Computed values

r2SCAN predicts that RbCdAsBr$_3$Cl$_3$ (space group P1) has a mean atomic volume of 34 Å3/atom.

r2SCAN gives ordered Sn$_{0.5}$Ge$_{0.5}$ (space group C2/m) (at 2 GPa) a lowest zone-center optical phonon frequency (negative if imaginary) of 42.50 cm⁻¹.

HSE06 predicts that LaZr$_2$Ir$_2$ (space group I4/mmm) has an electronic density of states near the Fermi level (within about 0.2 eV) of 0.627 states/eV per atom.

PBEsol gives PbZn2HgSe2Te2 (space group Cm) an average Hg-site bond length (3 nearest neighbors) of 2.583 Å.

PBEsol gives IrRhZnGa (space group F$\bar{4}$3m) (-3% biaxial strain in the (110) plane) a lowest zone-center optical phonon frequency (negative if imaginary) of 155.5 cm⁻¹.

EAM (force field) gives Ag$_4$Al$_3$ (space group Immm) (-2% biaxial strain in the (001) plane) (remark: doubtful: it relaxed to a cell whose proportions differ from the given one's by over 8%) a mean atomic volume of 16 Å3/atom.

PBEsol predicts that Ni$_2$Cu$_3$ (space group R$\bar{3}$m) has a lowest zone-center optical phonon frequency (negative if imaginary) of 77.33 cm⁻¹.

HSE06 predicts that full-Heusler TiRu$_2$Ge has a calculated minimum direct band gap of 0.932 eV.

SevenNet-0 (machine-learned potential) predicts that Sn$_4$CdS$_3$Se$_2$ (space group I4mm) has a mean atomic volume of 26 Å3/atom.

r2SCAN gives ZnAu$_2$GeS$_2$Se$_2$ (space group C2) (remark: doubtful) an ε$_s$ of 8.

optB88-vdW gives Nb$_6$PtAg (space group Pm$\bar{3}$) an electronic density of states near the Fermi level (within about 0.2 eV) of 1.255 states/eV per atom.

r2SCAN predicts that V$_3$Cu$_2$ (space group I4/mmm) (at 9 GPa) has a lattice parameter along the a axis of 2.968 Å, a c lattice constant of 13.64 Å, a density of 7.741 g/cm³, a mean nearest-neighbour distance of 2.481 Å, a minimum first-shell coordination distance d$_{min}$ of V of 2.507 Å and a maximum first-shell V–neighbour separation r$_{max}$ of 2.968 Å.